At the PBE0-D3(BJ) on r²SCAN+rVV10 geometries level, one H2 molecule in amorphous Zr2Al2O7 (at one cell's bottleneck, in a ring of 3 Al, 1 Zr and 4 O atoms, centred 1.64 Å from the nearest atom of the undisturbed glass, closest contact H to O 1.76 Å) (remark: not checked against measurements; a learned potential made the glass; for the intact gas, which may also react with the glass; a lower path may be missing) shows a barrier to permeation (highest point of the easiest path through the glass, relative to the free gas) of 2.02 eV and a barrier to diffusion (highest point of the easiest path through the glass, relative to the lowest site) of 1.98 eV.